orthorhombic CsRbMgSn (Amm2)
functional: r2SCAN shifted to the HSE06 gap
long-wavelength refractive index: 3.18
optical dielectric constant: 10.1
index of refraction at 589 nm: 3.30
optical birefringence (λ → ∞): 0.587
optical birefringence at 589 nm: 1.575
photon energy hν at the 1 per micron onset of direct absorption: 0.90 eV

cubic SrEuTcH6 (F-43m)
functional: r2SCAN shifted to the HSE06 gap
long-wavelength refractive index: 2.87
optical dielectric constant: 8.26
index of refraction at 589 nm: 1.57
photon energy hν at the 1 per micron onset of direct absorption: 1.26 eV
computed absorption threshold measured from the band-gap energy: 0.09 eV
photon energy hν at the 10 per micron onset of direct absorption: 1.29 eV

tetragonal Cs2CaAt2Cl2 (I4/mmm)
functional: r2SCAN+rVV10 shifted to the HSE06 gap
long-wavelength refractive index: 1.83
optical dielectric constant: 3.34
index of refraction at 589 nm: 1.87
optical birefringence (λ → ∞): 0.040
optical birefringence at 589 nm: 0.048
Abbe value: 25

trigonal RbAgPtCl6 (P312)
functional: r2SCAN+rVV10 shifted to the HSE06 gap
long-wavelength refractive index: 1.87
optical dielectric constant: 3.48
index of refraction at 589 nm: 1.95
optical birefringence (λ → ∞): 0.062
optical birefringence at 589 nm: 0.102
photon energy hν at the 1 per micron onset of direct absorption: 2.73 eV

C18H14N2O2S2 (P21/c)
functional: r2SCAN+rVV10 shifted to the HSE06 gap
long-wavelength refractive index: 2.07
optical dielectric constant: 4.27
index of refraction at 589 nm: 2.36
optical birefringence (λ → ∞): 0.851
optical birefringence at 589 nm: 1.404
photon energy hν at the 1 per micron onset of direct absorption: 2.68 eV

monoclinic LaIrF7 (P21/c)
functional: r2SCAN shifted to the HSE06 gap
long-wavelength refractive index: 1.62
optical dielectric constant: 2.61
index of refraction at 589 nm: 1.72
optical birefringence (λ → ∞): 0.045
optical birefringence at 589 nm: 0.196
photon energy hν at the 1 per micron onset of direct absorption: 2.25 eV

triclinic C11H11BrN2O2S (P-1)
functional: r2SCAN+rVV10 shifted to the HSE06 gap
long-wavelength refractive index: 1.81
optical dielectric constant: 3.27
index of refraction at 589 nm: 1.87
optical birefringence (λ → ∞): 0.326
optical birefringence at 589 nm: 0.380
Abbe value: 18

monoclinic K2Na3TlBr6 (C2/m)
functional: r2SCAN+rVV10 shifted to the HSE06 gap
long-wavelength refractive index: 1.77
optical dielectric constant: 3.14
index of refraction at 589 nm: 1.81
optical birefringence (λ → ∞): 0.025
optical birefringence at 589 nm: 0.029
Abbe value: 26

monoclinic C8H23Cl2N3V (Cc)
functional: r2SCAN+rVV10 shifted to the HSE06 gap
long-wavelength refractive index: 1.59
optical dielectric constant: 2.53
index of refraction at 589 nm: 1.61
optical birefringence (λ → ∞): 0.112
optical birefringence at 589 nm: 0.123
Abbe value: 48

K3Sb2Cl9 (P-3m1)
functional: r2SCAN+rVV10 shifted to the HSE06 gap
long-wavelength refractive index: 2.00
optical dielectric constant: 3.99
index of refraction at 589 nm: 2.14
optical birefringence (λ → ∞): 0.014
optical birefringence at 589 nm: 0.002
Abbe value: 7.2

CoMnWO6 (P-31c)
functional: r2SCAN+U shifted to the HSE06 gap
long-wavelength refractive index: 2.46
optical dielectric constant: 6.03
index of refraction at 589 nm: 2.62
optical birefringence (λ → ∞): 0.196
optical birefringence at 589 nm: 0.224
Abbe value: 10

trigonal Rb2Sn2BiSb (P3m1)
functional: r2SCAN+rVV10 shifted to the HSE06 gap
long-wavelength refractive index: 3.48
optical dielectric constant: 12.1
index of refraction at 589 nm: 3.91
optical birefringence (λ → ∞): 0.455
optical birefringence at 589 nm: 1.416
photon energy hν at the 1 per micron onset of direct absorption: 0.44 eV

orthorhombic KLiGeO3 (Cmcm)
functional: r2SCAN shifted to the HSE06 gap
long-wavelength refractive index: 1.71
optical dielectric constant: 2.92
index of refraction at 589 nm: 1.73
optical birefringence (λ → ∞): 0.046
optical birefringence at 589 nm: 0.050
Abbe value: 55

cubic RaPb3Br8 (Pm-3m)
functional: r2SCAN shifted to the HSE06 gap + spin-orbit coupling
long-wavelength refractive index: 2.19
optical dielectric constant: 4.79
index of refraction at 589 nm: 2.32
Abbe value: 11
photon energy hν at the 1 per micron onset of direct absorption: 3.13 eV
computed absorption threshold measured from the band-gap energy: 0.08 eV

monoclinic Nd(IO3)3 (neodymium iodate) (P21/c)
functional: r2SCAN shifted to the HSE06 gap
long-wavelength refractive index: 2.01
optical dielectric constant: 4.05
index of refraction at 589 nm: 2.06
optical birefringence (λ → ∞): 0.100
optical birefringence at 589 nm: 0.111
Abbe value: 28

trigonal Rb3PbGe2Cl9 (P-3m1)
functional: r2SCAN+rVV10 shifted to the HSE06 gap
long-wavelength refractive index: 2.16
optical dielectric constant: 4.66
index of refraction at 589 nm: 2.42
optical birefringence (λ → ∞): 0.009
optical birefringence at 589 nm: 0.026
photon energy hν at the 1 per micron onset of direct absorption: 1.67 eV

trigonal CaSnTeO6 (P-31c)
functional: r2SCAN shifted to the HSE06 gap
long-wavelength refractive index: 1.81
optical dielectric constant: 3.28
index of refraction at 589 nm: 1.84
optical birefringence (λ → ∞): 0.061
optical birefringence at 589 nm: 0.063
Abbe value: 46

AcZn2VN4 (I-42m)
functional: r2SCAN shifted to the HSE06 gap
long-wavelength refractive index: 2.70
optical dielectric constant: 7.31
index of refraction at 589 nm: 2.91
optical birefringence (λ → ∞): 0.048
optical birefringence at 589 nm: 0.009
photon energy hν at the 1 per micron onset of direct absorption: 2.74 eV

Cs2MnP2O7 (Pnma)
functional: r2SCAN+U shifted to the HSE06 gap
long-wavelength refractive index: 1.59
optical dielectric constant: 2.52
index of refraction at 589 nm: 1.60
optical birefringence (λ → ∞): 0.013
optical birefringence at 589 nm: 0.014
Abbe value: 65

orthorhombic HfP2Se6 (Fdd2)
functional: r2SCAN+rVV10 shifted to the HSE06 gap
long-wavelength refractive index: 2.55
optical dielectric constant: 6.49
index of refraction at 589 nm: 2.81
optical birefringence (λ → ∞): 0.269
optical birefringence at 589 nm: 0.385
photon energy hν at the 1 per micron onset of direct absorption: 2.65 eV

TlYMnSe3 (Cmcm)
functional: r2SCAN+rVV10 shifted to the HSE06 gap
long-wavelength refractive index: 2.64
optical dielectric constant: 6.95
index of refraction at 589 nm: 2.89
optical birefringence (λ → ∞): 0.099
optical birefringence at 589 nm: 0.152
photon energy hν at the 1 per micron onset of direct absorption: 2.68 eV

trigonal Pb4AtBr7 (P3m1)
functional: r2SCAN shifted to the HSE06 gap + spin-orbit coupling
long-wavelength refractive index: 2.38
optical dielectric constant: 5.65
index of refraction at 589 nm: 2.66
optical birefringence (λ → ∞): 0.131
optical birefringence at 589 nm: 0.257
photon energy hν at the 1 per micron onset of direct absorption: 1.90 eV

orthorhombic CdCoSnO4 (Imma)
functional: r2SCAN+U shifted to the HSE06 gap
long-wavelength refractive index: 2.00
optical dielectric constant: 4.00
index of refraction at 589 nm: 2.07
optical birefringence (λ → ∞): 0.048
optical birefringence at 589 nm: 0.054
photon energy hν at the 1 per micron onset of direct absorption: 3.07 eV

Ca2MnP2 (Ibam)
functional: r2SCAN shifted to the HSE06 gap
long-wavelength refractive index: 2.86
optical dielectric constant: 8.21
index of refraction at 589 nm: 3.47
optical birefringence (λ → ∞): 0.179
optical birefringence at 589 nm: 0.342
photon energy hν at the 1 per micron onset of direct absorption: 2.25 eV

perrierite-type Sr4Ti5Si4O22 (C2/m)
functional: r2SCAN shifted to the HSE06 gap
long-wavelength refractive index: 1.94
optical dielectric constant: 3.78
index of refraction at 589 nm: 1.99
optical birefringence (λ → ∞): 0.101
optical birefringence at 589 nm: 0.115
Abbe value: 27

monoclinic Na2BiAtO6 (P21/c)
functional: r2SCAN shifted to the HSE06 gap + spin-orbit coupling
long-wavelength refractive index: 2.73
optical dielectric constant: 7.47
index of refraction at 589 nm: 3.01
optical birefringence (λ → ∞): 0.028
optical birefringence at 589 nm: 0.448
photon energy hν at the 1 per micron onset of direct absorption: 1.57 eV

rhombohedral NaCeBe2H8 (R-3)
functional: r2SCAN shifted to the HSE06 gap
long-wavelength refractive index: 1.82
optical dielectric constant: 3.33
index of refraction at 589 nm: 1.86
optical birefringence (λ → ∞): 0.044
optical birefringence at 589 nm: 0.055
Abbe value: 31

CaMoF5 (P21/c)
functional: r2SCAN+U shifted to the HSE06 gap
long-wavelength refractive index: 1.52
optical dielectric constant: 2.32
index of refraction at 589 nm: 1.54
optical birefringence (λ → ∞): 0.020
optical birefringence at 589 nm: 0.019
Abbe value: 56

Cu3TaSe3S (R3m)
functional: r2SCAN shifted to the HSE06 gap
long-wavelength refractive index: 2.58
optical dielectric constant: 6.65
index of refraction at 589 nm: 2.79
optical birefringence (λ → ∞): 0.035
optical birefringence at 589 nm: 0.045
photon energy hν at the 1 per micron onset of direct absorption: 3.12 eV

RbAgNpBr6 (P-31c)
functional: r2SCAN+rVV10 shifted to the HSE06 gap
long-wavelength refractive index: 1.83
optical dielectric constant: 3.33
index of refraction at 589 nm: 1.91
optical birefringence (λ → ∞): 0.030
optical birefringence at 589 nm: 0.062
photon energy hν at the 1 per micron onset of direct absorption: 2.44 eV

Na2P3 (Fmmm)
functional: r2SCAN shifted to the HSE06 gap
long-wavelength refractive index: 2.91
optical dielectric constant: 8.44
index of refraction at 589 nm: 3.14
optical birefringence (λ → ∞): 1.052
optical birefringence at 589 nm: 1.345
photon energy hν at the 1 per micron onset of direct absorption: 1.34 eV

rhombohedral Sr3CoInO6 (R-3c)
functional: r2SCAN+U shifted to the HSE06 gap
long-wavelength refractive index: 2.00
optical dielectric constant: 4.01
index of refraction at 589 nm: 2.05
optical birefringence (λ → ∞): 0.102
optical birefringence at 589 nm: 0.114
Abbe value: 28